DFT results

At the PBEsol+U level, O6RhRuSr [P312, no. 149] (remark: signs depend on the cell's orientation) shows a d14 of 0.0 pC/N and a d22 of 3.9 pC/N.

At the PBEsol + spin-orbit coupling level, YCuSb2 [P4/nmm] shows an electrical resistivity along the a axis at 300 K of 14 μΩ·cm and a ρ (I ∥ c) at 300 K of 59 μΩ·cm.

According to r²SCAN, CaO3P [P21/c, no. 14] (at a temperature of 300 K) has a median mean free path of heat-carrying phonons of 25 nm, a median group velocity of heat-carrying phonons of 2.8 km/s and a median lifetime of the phonons responsible for heat conduction of 8.5 ps.

According to r²SCAN, Ca2Pb [Pnma, no. 62] (remark: without LO-TO splitting) has an ω_max(Γ) of 209 1/cm.